Q: What does RPBE at r2SCAN's lattice give for a fluorine interstitial complexed with silicon-site scandium in 4H-SiC [P63mc] (4H polytype, charge 0, C1 symmetry)?
A: The F-C bond distance at the defect site is 1.445 Å.